First-principles data

Compound, System, Method, Remark, O 1s relative binding energy (substrate line set to zero) [eV]
hydroxylated (0001) slab of hexagonal La2O3 (OH coverage: 10.0 nm⁻²), "surface O atom (bonded to H and 2 La, and to Zr of the adsorbate; donating an H bond to O; 0.1 Å above the adsorbate-free surface's top heavy atom) beside the adsorbed product of the step O-H* + ZrCp(NMe2)3 → O-Zr(C5H5)(NMe2)2* + HNMe2, surface coverage 0.83 nm⁻²", HSE06 ΔSCF on r²SCAN+rVV10 geometries, "its lab check passed, but had no case like this; one of several forms of this termination; the surface is metastable, as it has a lower form; the substrate's O line converged slowly; the product may have lower forms; a little less sure, as it converged slowly", 2.56